* F interstitial in amorphous Ga-Zn-O (Ga:Zn = 5:1), site where it relaxes to a fluoride ion in the -1 charge state, d(F–Ga) = 1.95, 2.08, 2.28 Å, EF = EC, μ_F = ½E(F2): HSE06 (relaxed in HSE06) (remark: a learned potential made the glass; not checked against measurements; one site in one model) formation energy in charge state -1 -3.61 eV
* tetragonal (P42/nmc) ZrO2 with Ce on 12.5% of the cation sites, clamped to the polar phase's (111) plane at 0% biaxial strain, in its own lowest orientation, one quasi-random Zr28Ce4O64 cell: PBEsol (remark: not checked against measurements) ε∞ (mean) 5.90